DFT results

formula & symmetry & case & method & result \\
\hline
α-Al2O3 & - & chlorine substituting for oxygen complexed with zirconium substituting for aluminum, charge +1, spin 1/2, about C1 symmetry, nucleus: Al with 6 O at 1.84 to 2.00 Å, 3.46 Å from the atom with the most spin & HSE06 & ²⁷Al nuclear quadrupole coupling constant (NQCC) -4.82 MHz; η_Q 0.41; site spin magnetisation (Voronoi-cell integration) 0.005 electrons; integrated s spin density inside the atomic PAW sphere 0.002 electrons; PAW-sphere p spin population of the atom 0.002 electrons; d-orbital spin population in the atom's PAW sphere 0.001 electrons \\
wurtzite AlN & P63mc, #186 & zirconium substituting for aluminum complexed with hydrogen in an interstitial position, charge -1, spin 1/2, about Cs symmetry, nucleus: Al with 4 N at 1.85 to 1.91 Å, 3.06 Å from the atom with the most spin & DD-PBE0 on HSE06 geometries & ²⁷Al nuclear quadrupole coupling constant (NQCC) 1.52 MHz; site spin magnetisation (Voronoi-cell integration) 0.016 electrons \\